Simulation summary

Ca6SiGeN2 in Fm-3m by DFT-LDA => D(E) averaged from about 0.2 eV below to about 0.2 eV above E$_F$ 0.796 states/eV per atom, VRH shear modulus G 44.28 GPa, Young's modulus (Voigt–Reuss–Hill average) 109.0 GPa, elastic constant C$_{11}$ 123.0 GPa, elastic constant C$_{12}$ 39.80 GPa, elastic constant C$_{44}$ 46.14 GPa
Pb3C2Ge in P3m1, at 1 GPa by r2SCAN meta-GGA => mean atomic volume 22.4 Å^3/atom